First-principles data

At the HSE06 on r2SCAN geometries level, a Ga atom (bonded to 4 O; 3.63 Å from the defect) at an O vacancy (charge 0; the missing O was bonded to 1 In and 3 Zn; nearest metals Zn at 1.6 Å, In at 1.7 Å, Zn at 1.8 Å, Zn at 2.8 Å and Zn at 3.3 Å) in InGaZnO4 (amorphous) (remark: such values missed their lab check; a learned potential made the glass; includes a lasting rearrangement of the glass) shows a quadrupole coupling C_Q of ⁷¹Ga of 13.9 MHz.
At the r2SCAN+rVV10 level, the etch step (*O)2Si(OH)2 + HF(g) → (*O)SiF(OH)2 + *OH (HF breaking the Si-O back bond) on amorphous SiO2 with an OH coverage of 4.1 nm⁻² (Si site with initial Si–O bond lengths of 1.60, 1.63, 1.64 and 1.64 Å, cell area 1.45 nm²) (remark: this method missed its lab check on barriers; one patch of a glass that a learned potential made; one site of one small amorphous model; the surface is metastable, as it has a lower form) shows an activation barrier (from the adsorbed state) of 1.05 eV and a transition-state energy (relative to the separated reactants) of 0.35 eV.